First-principles data

* Sc2RuCu in P4/mmm: r²SCAN spin polarisation of the current, negative for the minority spin 0.00 %, lowest plasma frequency of any direction 4.58 eV, highest plasma frequency of any direction 6.15 eV, resistivity times mean free path 10.2 10⁻¹⁶ Ω m², resistivity times mean free path, along the best axis 8.2 10⁻¹⁶ Ω m², resistivity times mean free path, along the worst axis 11.6 10⁻¹⁶ Ω m²
* MnCo3Ge2 in P-3m1, (10-12) surface plane: r²SCAN work function 4.64 eV